theta-Al2O3, H interstitial defect (H_i), M_tot = 1 μ_B at q = 0, M_tot = 0 μ_B at q = -1 by DFT-r2SCAN (remark: one charge is never the lowest (negative U); this method missed its lab check) -> (0/1-) thermodynamic transition level above the valence band edge 2.51 eV, (0/1-) thermodynamic transition level below the conduction band edge 3.06 eV
HfZrO4 (space group Pc), Sc on Hf's site next to interstitial H, net spin 1 μB at charge +1 and 0 μB at charge 0, in a metastable form at charge +1 by DFT-r2SCAN (remark: one charge would lose its carrier to a band; the host itself traps this carrier about as well; this method missed its lab check) -> (1+/0) thermodynamic transition level above the valence band edge -0.14 eV, (1+/0) thermodynamic transition level below the conduction band edge 4.61 eV
ordered AlSb0.5As0.5 (space group #115), Si dopant on an As site (Si_As), alloy with an ordered atomic arrangement by DFT-HSE06 (remark: spin-orbit coupling matters here, and is left out; may be too deep; not checked against measurements) -> (0/1-) thermodynamic transition level above the valence band edge 0.19 eV, (0/1-) thermodynamic transition level below the conduction band edge 1.15 eV
cubic Y2O3 (space group #206), Co dopant on an Y site (Co_Y), Y site in a shell of 6 O, mean radius 2.28 Å, charge states +1 and 0 with net moments of 3 μB and 4 μB respectively, the +1 state being metastable by DFT-HSE06 (remark: the same atoms are lower as another defect) -> (1+/0) thermodynamic transition level above the valence band edge 0.70 eV, (1+/0) thermodynamic transition level below the conduction band edge 4.96 eV